Simulation summary

We ran DFT-PBEsol on Sr2MgCd2 [Immm] (wavelength: 350, thickness: 10) and found that its b* value is 11, its metric chroma (C*) is 12, its flat-surface solar absorptance is 27 %, its visible light transmission (VLT) at 10 nm film thickness is 55 %, its bandwidth of hyperbolic dispersion is 0.00 eV and its reflectance difference between polarizations at 350 nm is 4 points. When PdAl₂ [Fm3̄m, no. 225] (wavelength: 633, thickness: 10) is calculated with DFT-PBE, the b* value is 43, the metric chroma (C*) is 43, the flat-surface solar absorptance is 21 %, the visible light transmittance of a 10 nm thick film is 64 % and the bandwidth of hyperbolic dispersion is 0.00 eV. We ran DFT-PBEsol on C54 TiSi₂ (wavelength: 633, thickness: 10) and found that its b* value is 3, its metric chroma (C*) is 3, its flat-surface solar absorptance is 46 %, its visible light transmission (VLT) at 10 nm film thickness is 22 %, its bandwidth of hyperbolic dispersion is 0.00 eV and its reflectance difference between polarizations at 633 nm is 2 points. We ran DFT-PBEsol on LiCaHg [Imm2, no. 44] (wavelength: 633, thickness: 10) and found that its b* value is 7, its metric chroma (C*) is 7, its flat-surface solar absorptance is 26 %, its visible light transmission (VLT) at 10 nm film thickness is 50 %, its bandwidth of hyperbolic dispersion is 0.00 eV and its reflectance difference between polarizations at 633 nm is 5 points. We ran DFT-PBE on Li3F2 [P-3m1] (wavelength: 633, thickness: 10) and found that its b* value is 2, its metric chroma (C*) is 2, its flat-surface solar absorptance is 37 %, its visible light transmittance of a 10 nm thick film is 98 % and its bandwidth of hyperbolic dispersion is 2.84 eV. When SrBiI [P4/nmm, no. 129] (wavelength: 633, thickness: 10) is calculated with DFT-PBEsol, the b* value is 20, the metric chroma (C*) is 32, the flat-surface solar absorptance is 45 %, the visible light transmittance of a 10 nm thick film is 79 % and the bandwidth of hyperbolic dispersion is 1.86 eV. We ran DFT-PBEsol on ScAlGe [Cmcm] (wavelength: 250, thickness: 10) and found that its b* value is 1, its metric chroma (C*) is 2, its flat-surface solar absorptance is 43 %, its visible light transmission (VLT) at 10 nm film thickness is 19 %, its bandwidth of hyperbolic dispersion is 0.00 eV and its reflectance difference between polarizations at 250 nm is 8 points. When LuPt [Pm3̄m, no. 221] (wavelength: 633, thickness: 10) is calculated with DFT-PBEsol, the b* value is 20, the metric chroma (C*) is 20, the flat-surface solar absorptance is 35 %, the visible light transmission (VLT) at 10 nm film thickness is 49 %, the bandwidth of hyperbolic dispersion is 0.00 eV and the reflectance difference between polarizations at 633 nm is 0 points.